DFT results

PBEsol gives tetragonal Mg2Ir5B2As (No. 127) a near-Fermi-level density of states (DOS, window half-width ≈ 0.4 eV) of 0.250 states/eV per atom. BEEF-vdW gives tetragonal Ca6MgGa (No. 139) a near-Fermi-level density of states (DOS, window half-width ≈ 0.4 eV) of 0.897 states/eV per atom. PBEsol gives monoclinic Ta10Nb2Ru3 (No. 8) a near-Fermi-level density of states (DOS, window half-width ≈ 0.4 eV) of 0.636 states/eV per atom and an enthalpy of mixing ΔH_mix from the R-3m end members Nb4Ru and Ta4Ru of -15.55 meV/atom. PBEsol predicts that niobium incorporated on the zirconium sublattice (8-fold site) in hexagonal Zr5Pt3 (No. 193) (1/20 substitution) has a near-Fermi-level density of states (DOS, window half-width ≈ 0.4 eV) of 1.063 states/eV per atom. HSE06 predicts that nitrogen incorporated on the oxygen sublattice in rhombohedral Sc3InO (No. 166) (1/7 substitution) has a near-Fermi-level density of states (DOS, window half-width ≈ 0.4 eV) of 0.525 states/eV per atom. PBEsol predicts that tin incorporated on the silicon sublattice in B20 nickel monosilicide (No. 198) (12.5% Sn doping) has a near-Fermi-level density of states (DOS, window half-width ≈ 0.4 eV) of 0.379 states/eV per atom. r²SCAN predicts that tantalum incorporated on the titanium sublattice in tetragonal TiNb2Ga2 (No. 127) (1/6 substitution) has a near-Fermi-level density of states (DOS, window half-width ≈ 0.4 eV) of 0.665 states/eV per atom. LDA gives trigonal TaPt2S3Se3 (No. 156) a near-Fermi-level density of states (DOS, window half-width ≈ 0.4 eV) of 0.263 states/eV per atom.